Computed values

Calculations on the (110) facet of tetragonal Co2NiAg (space group P4mm) (t_film = 5.5 Å) with r²SCAN yield a density of states within about 0.2 eV of the Fermi energy of 0.923 states/eV per atom, a spin polarization ratio near the Fermi energy of -65.31 % and a highest spin moment of any atom of 2.030 μB. Calculations on the (10-11) facet of rhombohedral Ta6Zn7 (space group R-3m) (t_film = 4.3 Å) with GGA-PBEsol yield a WF of 4.2 eV. With DFT-LDA, we obtain for a tellurium substitutional on phosphorus (Te_P) (next to 2 Al and 2 B) in monoclinic ordered Ga0.5Al1.5BP3 (space group C2) (1/18 substitution) (remark: doubtful: it includes the strain energy of another functional's geometry) a substitution energy E_sub of 1.5 eV. With HSE, we obtain for a slab model of the (11-20) surface of BaRhTeO6 (thickness t ≈ 8 Å (ordered-cell indices), S substitution at the outermost O sites) a WF of 5.8 eV. Calculations on the (110) facet of monoclinic magnesium pyrovanadate (Mg2V2O7) (space group C2/m) (t_film = 5.0 Å) with HISS (remark: doubtful: it includes the strain energy of another functional's geometry) yield a surface energy per unit area of 0.6 J m⁻². With HSE, we obtain for the (10-10) facet of hexagonal IrAl2 (space group P-62m) (t_film = 12.3 Å) a density of states within about 0.2 eV of the Fermi energy of 0.263 states/eV per atom. With HISS, we obtain for the (100) facet of orthorhombic ordered Hf0.5Zr0.5AsS (space group Imm2) (t_film = 3.6 Å) (remark: doubtful: the gap is so narrow that the bands may be crossed or inverted) a calculated direct band gap of 0.081 eV. Calculations on the (100) facet of tetragonal ordered Mg0.5Zn0.5O (space group P-4m2) (t_film = 14.6 Å) with r²SCAN yield a surface energy per unit area of 1.3 J m⁻².